When CoAg (space group P-6m2) is calculated with DFT-PBE, the ΔEf is 0.44 eV atom⁻¹.
We ran MACE-MPA-0 (machine-learned potential) on vacancy-ordered double perovskite cesium hexachlorotungstate(IV) and found that its ΔEf is -1.56 eV atom⁻¹. Measurements on Cs2WCl6 (Fm-3m) find a formation enthalpy of -1446 kJ/mol (298 K, combustion calorimetry).
We ran MACE-MPA-0 (machine-learned potential) on ZnHgHf2O6 (space group R-3) (SL with (m, n) = (2, 2)) and found that its ΔEf is -2.56 eV atom⁻¹.
When MoWRu4Co2 (space group P-6m2) (SL with (m, n) = (2, 2)) is calculated with MACE-MPA-0 (machine-learned potential), the ΔEf is 0.12 eV atom⁻¹.
When Fe4Co2AgAu (space group Pmmm) (SL with (m, n) = (1, 1)) is calculated with DFT-PBE, the ΔEf is 0.16 eV atom⁻¹.
When cuprous aluminate (CuAlO2) (space group P3m1) is calculated with PBE+D3(BJ) (remark: doubtful: it includes the strain energy of another functional's geometry), the ΔEf is -1.63 eV atom⁻¹.
When MgNb3 (space group Pm-3n) is calculated with DFT-PBEsol, the ΔEf is 0.29 eV atom⁻¹.
When Y2Al2SiGe (space group Amm2) (SL with (m, n) = (1, 1)) is calculated with DFT (LDA), the ΔEf is -0.72 eV atom⁻¹.
When YTaSiGe (space group Pmc21) (1 + 1 superlattice) is calculated with r2SCAN+rVV10 (remark: doubtful: it includes the strain energy of another functional's geometry), the ΔEf is -0.52 eV atom⁻¹.
When TaInS2 (space group P-6m2) is calculated with DFT-PBEsol, the ΔEf is -0.94 eV atom⁻¹.
When TiMoSe2S2 (space group P-6m2) (2 + 2 superlattice) is calculated with PBE+D3(BJ), the ΔEf is -0.95 eV atom⁻¹.
We ran DFT-r2SCAN on LaBiTe2F2 (space group P3m1) (2 + 2 superlattice) and found that its ΔEf is -2.00 eV atom⁻¹.
We ran DFT-PBEsol on MgZnCd2Te4 (space group Pmm2) (2 + 2 superlattice) and found that its ΔEf is -0.49 eV atom⁻¹.
When MoWGe2Si2 (space group Cmmm) (SL with (m, n) = (1, 1)) is calculated with WC (remark: doubtful: it includes the strain energy of another functional's geometry), the ΔEf is -0.28 eV atom⁻¹.
We ran PET-MAD-S 1.6+D3(BJ) (machine-learned potential) on cubic BaF2 (space group Fm-3m) and found that its ΔEf is -4.26 eV atom⁻¹. In the lab, it shows a formation enthalpy of -1207.1 kJ/mol, or -4.1703 eV/atom (298 K).
We ran DFT-PBEsol on Ga4P2AsSb (space group I-4) and found that its ΔEf is -0.28 eV atom⁻¹.